Simulation summary

## bare NiAl(110) surface, C atom (bonded to 2 H and 2 C) of intact adsorbed CpH, adsorbed at an areal density of 1.08/nm²
r²SCAN ΔSCF on r²SCAN+rVV10 geometries results
remark: its lab check passed, but had no case like this
carbon 1s electron binding energy below the Fermi level after calibration against a single experimental peak: 284.88 eV

## bare (0001) surface of α-Al2O3, C atom (in C2H7OSi; bonded to 3 H and Si; one of 2 alike) of reacted SiMe3(OH) (split into C2H7OSi (on Al and O) and CH3 (on Al)), adsorbed at an areal density of 0.73/nm²
PBEsol ΔSCF on r²SCAN+rVV10 geometries results
remark: its lab check passed, but had no case like this; other products may be lower
C 1s XPS peak position on a binding-energy scale zeroed at the adsorbate-free surface's vacuum level and calibrated with one measured line: 289.52 eV

## W(110) (clean surface), C atom (in CH3; bonded to 3 H, and to 3 W of the surface) of reacted SiMe3(NHSiMe3) (split into C5H16NSi2 (on W) and CH3 (on W)), adsorbed at an areal density of 0.88/nm²
PBEsol ΔSCF on r²SCAN+rVV10 geometries results
remark: its lab check passed, but had no case like this; other products may be lower
carbon 1s electron binding energy below the Fermi level after calibration against a single experimental peak: 284.53 eV

## clean amorphous InGaZnO4 surface, C atom (in C6H15InN; bonded to 2 H, C and In) of reacted (3-dimethylaminopropyl)dimethylindium (split into C6H15InN (on O) and CH3 (on In)), adsorbed at an areal density of 0.86/nm²
r²SCAN ΔSCF on r²SCAN+rVV10 geometries results
remark: its lab check passed, but had no case like this; one small patch, and a learned potential made the glass; other products may be lower
C 1s XPS peak position on a binding-energy scale zeroed at the adsorbate-free surface's vacuum level and calibrated with one measured line: 289.62 eV

## Ru(0001) (clean surface), C atom (in C10H24N3W; bonded to 3 H and C; one of 6 alike) of reacted W(NtBu)2(NMe2)2 (split into C10H24N3W (on Ru) and C2H6N (on Ru)), adsorbed at an areal density of 0.63/nm²
RPBE ΔSCF on r²SCAN+rVV10 geometries results
remark: its lab check passed, but had no case like this; other products may be lower; a charge-transfer final state, so the main line may lie higher
carbon 1s electron binding energy below the Fermi level after calibration against a single experimental peak: 285.07 eV

## amorphous HfO2 with 6.7 OH groups/nm², C atom (bonded to 2 H, C and Al; one of 3 alike) of intact adsorbed AlEt3, adsorbed at an areal density of 0.84/nm²
HSE06 ΔSCF on r²SCAN+rVV10 geometries results
remark: its lab check passed, but had no case like this; one small patch, and a learned potential made the glass
C 1s XPS peak position on a binding-energy scale zeroed at the adsorbate-free surface's vacuum level and calibrated with one measured line: 287.49 eV

## β-Si3N4 (0001) with surface densities of 6.0 nm⁻² for NH2 and 6.0 nm⁻² for NH, C atom (in C5HF6O2, which has no bond to the surface; bonded to H and 2 C) of reacted hexafluoroacetylacetone (enol) (split into C5HF6O2 (with no bond to the surface) and H (on N)), adsorbed at an areal density of 0.67/nm²
PBEsol ΔSCF on r²SCAN+rVV10 geometries results
remark: its lab check passed, but had no case like this; other products may be lower
C 1s XPS peak position on a binding-energy scale zeroed at the adsorbate-free surface's vacuum level and calibrated with one measured line: 288.29 eV

## O(2×1)/Mo(110) with threefold-hollow adsorption at θ_O = 0.5, C atom (bonded to H and 2 N; C-N 1.34 Å) of intact adsorbed 1,2,4-triazole, adsorbed at an areal density of 0.89/nm²
RPBE ΔSCF on r²SCAN+rVV10 geometries results
remark: its lab check passed, but had no case like this
carbon 1s electron binding energy below the Fermi level after calibration against a single experimental peak: 285.69 eV

## α-cristobalite SiO2(101) with 4.9 single silanols per nm², C atom (in a molecule with no bond to the surface; bonded to H, N and 2 C; one of 2 alike) of intact adsorbed SiH3(NiPr2), coverage 0.61 per nm²
r²SCAN ΔSCF on r²SCAN+rVV10 geometries results
remark: its lab check passed, but had no case like this
C 1s XPS peak position on a binding-energy scale zeroed at the adsorbate-free surface's vacuum level and calibrated with one measured line: 291.44 eV

## gaseous methylaluminium (AlMe), C atom (bonded to 3 H and Al), molecule in isolation
HSE06 ΔSCF on r²SCAN+rVV10 geometries results
remark: its lab check passed, but lacked some of these elements
E_B(C 1s) (E_vac = 0, calibrated to one experimental line): 289.37 eV
C 1s binding energy shift relative to C bonded to 4 H in gas-phase CH4: -1.47 eV

## gaseous (2,4-dimethylpentadienyl)(ethylcyclopentadienyl)ruthenium (Ru(EtCp)(dmpd)), C atom (bonded to 2 H, C and Ru; one of 2 alike), molecule in isolation
r²SCAN ΔSCF on r²SCAN+rVV10 geometries results
remark: its lab check passed, but lacked some of these elements
E_B(C 1s) (E_vac = 0, calibrated to one experimental line): 289.03 eV
C 1s binding energy shift relative to C bonded to 4 H in gas-phase CH4: -1.81 eV
C 1s CLS in the initial-state approximation, relative to C bonded to 4 H in an isolated CH4 molecule: 0.10 eV
C 1s final-state shift (screening part only) vs. C bonded to 4 H in CH4(g): -1.91 eV

## bare MgO(100) surface, C atom (bonded to H, N and 2 C; one of 2 alike) of intact adsorbed SiH3(NiPr2), adsorbed at an areal density of 0.71/nm²
HSE06 ΔSCF on r²SCAN+rVV10 geometries results
remark: its lab check passed, but had no case like this
C 1s XPS peak position on a binding-energy scale zeroed at the adsorbate-free surface's vacuum level and calibrated with one measured line: 289.83 eV

## gaseous pyrrole, C atom (bonded to H, N and C; one of 2 alike), molecule in isolation
RPBE ΔSCF on r²SCAN+rVV10 geometries results
E_B(C 1s) (E_vac = 0, calibrated to one experimental line): 290.67 eV
C 1s binding energy shift relative to C bonded to 4 H in gas-phase CH4: -0.17 eV

## clean NiSi(010) (Pnma setting, b the shortest axis), C atom (in C2H5Zn; bonded to 3 H and C) of reacted ZnEt2 (split into C2H5Zn (on Ni and Si) and C2H5 (on Si)), adsorbed at an areal density of 0.44/nm²
r²SCAN ΔSCF on r²SCAN+rVV10 geometries results
remark: its lab check passed, but had no case like this; the thin slab distorts; the surface is metastable, as it has a lower form; other products may be lower
carbon 1s electron binding energy below the Fermi level after calibration against a single experimental peak: 284.20 eV

## bare RuAl(110) surface, C atom (bonded to 2 H, O and C; one of 4 alike) of intact adsorbed Si(OEt)4, adsorbed at an areal density of 1.00/nm²
PBEsol ΔSCF on r²SCAN+rVV10 geometries results
remark: its lab check passed, but had no case like this; at best metastable, as a reacted form is lower
carbon 1s electron binding energy below the Fermi level after calibration against a single experimental peak: 286.07 eV

## Si(100)-(2×1), with one H on each dimer atom, C atom (in C2H2; bonded to H and C, and to Si of the surface; one of 2 alike) of reacted C2H2 (inserted into a surface Si-Si bond), coverage 0.85 per nm²
PBEsol ΔSCF on r²SCAN+rVV10 geometries results
remark: other products may be lower; less sure, as electrons probably drifted into a level that the hole pulls down
C 1s XPS peak position on a binding-energy scale zeroed at the adsorbate-free surface's vacuum level and calibrated with one measured line: 288.54 eV

## bare Al(111), C atom (bonded to 2 C and O) of intact adsorbed acetylacetone (enol), coverage 0.91 per nm²
PBEsol ΔSCF on r²SCAN+rVV10 geometries results
remark: its lab check passed, but had no case like this
carbon 1s electron binding energy below the Fermi level after calibration against a single experimental peak: 285.76 eV

## pristine (-111) facet of m-ZrO2, C atom (bonded to 2 H, O and C) of intact adsorbed EtOH, adsorbed at an areal density of 0.75/nm²
r²SCAN ΔSCF on r²SCAN+rVV10 geometries results
remark: its lab check passed, but had no case like this
C 1s XPS peak position on a binding-energy scale zeroed at the adsorbate-free surface's vacuum level and calibrated with one measured line: 291.82 eV

## Cu(111) (clean surface), C atom (bonded to 3 H and Al; one of 2 alike) of intact adsorbed AlMe2F, adsorbed at an areal density of 1.14/nm²
r²SCAN ΔSCF on r²SCAN+rVV10 geometries results
remark: its lab check passed, but had no case like this
carbon 1s electron binding energy below the Fermi level after calibration against a single experimental peak: 282.78 eV

## gaseous 2,2,2-trifluoroethanol (CF3CH2OH), C atom (bonded to 3 F and C), isolated molecule
PBEsol ΔSCF on r²SCAN+rVV10 geometries results
E_B(C 1s) (E_vac = 0, calibrated to one experimental line): 298.32 eV
C 1s binding energy shift relative to C bonded to 4 H in gas-phase CH4: 7.48 eV

## Rh(111) (clean surface), C atom (bonded to H and 2 C, and to 3 Rh of the surface) of intact adsorbed MgCp2, adsorbed at an areal density of 1.01/nm²
RPBE ΔSCF on r²SCAN+rVV10 geometries results
remark: its lab check passed, but had no case like this; partly dissociated, with a bond stretched by over 18%; at best metastable, as a reacted form is lower
carbon 1s electron binding energy below the Fermi level after calibration against a single experimental peak: 284.47 eV

## pristine C54 TiSi2(001), C atom (bonded to H and 2 C; 3.3 Å above the adsorbate-free surface's top heavy atom) of intact adsorbed pyridine, adsorbed at an areal density of 0.64/nm²
r²SCAN ΔSCF on r²SCAN+rVV10 geometries results
remark: its lab check passed, but had no case like this; the thin slab distorts; the surface is metastable, as it has a lower form
carbon 1s electron binding energy below the Fermi level after calibration against a single experimental peak: 284.35 eV

## gaseous bis(cyclopentadienyl)dimethyltitanium (TiCp2Me2), C atom (bonded to H, 2 C and Ti; one of 10 alike), molecule in isolation
RPBE ΔSCF on r²SCAN+rVV10 geometries results
E_B(C 1s) (E_vac = 0, calibrated to one experimental line): 289.97 eV
C 1s binding energy shift relative to C bonded to 4 H in gas-phase CH4: -0.87 eV

## O-covered Ir(111) (0.25 ML, fcc sites, 2×2), C atom (bonded to 2 H, C and Al; one of 3 alike) of intact adsorbed AlEt3, adsorbed at an areal density of 0.98/nm²
RPBE ΔSCF on r²SCAN+rVV10 geometries results
remark: its lab check passed, but had no case like this; at best metastable, as a reacted form is lower
carbon 1s electron binding energy below the Fermi level after calibration against a single experimental peak: 282.66 eV

## gaseous bis(diethylamino)silane (SiH2(NEt2)2), C atom (bonded to 2 H, N and C; one of 4 alike), molecule in isolation
r²SCAN ΔSCF on r²SCAN+rVV10 geometries results
E_B(C 1s) (E_vac = 0, calibrated to one experimental line): 291.14 eV
C 1s binding energy shift relative to C bonded to 4 H in gas-phase CH4: 0.30 eV
C 1s CLS in the initial-state approximation, relative to C bonded to 4 H in an isolated CH4 molecule: 1.24 eV
C 1s final-state shift (screening part only) vs. C bonded to 4 H in CH4(g): -0.94 eV

## gaseous tris(dimethylamido)(methyl)tin (SnMe(NMe2)3), C atom (bonded to 3 H and Sn), molecule in isolation
PBEsol ΔSCF on r²SCAN+rVV10 geometries results
E_B(C 1s) (E_vac = 0, calibrated to one experimental line): 289.99 eV
C 1s binding energy shift relative to C bonded to 4 H in gas-phase CH4: -0.85 eV

## gaseous tetrakis(ethylmethylamido)tin (Sn(NEtMe)4), C atom (bonded to 2 H, N and C; one of 4 alike), molecule in isolation
RPBE ΔSCF on r²SCAN+rVV10 geometries results
E_B(C 1s) (E_vac = 0, calibrated to one experimental line): 290.71 eV
C 1s binding energy shift relative to C bonded to 4 H in gas-phase CH4: -0.13 eV